Calculated properties

Crystal  Space group  Functional  Remark  E_mix (ref. CdSnBi₂ and CdSnSb₂, both I4̄2d) [meV per atom]
Cd₂Sn₂Bi₃Sb  C2, monoclinic  BEEF-vdW  doubtful: it includes the strain energy of another functional's geometry  0.198
CdSnBiSb  I2₁2₁2₁, orthorhombic  r²SCAN  -  -0.115
Cd₂Sn₂BiSb₃  C2, monoclinic  BEEF-vdW  doubtful: it includes the strain energy of another functional's geometry  0.696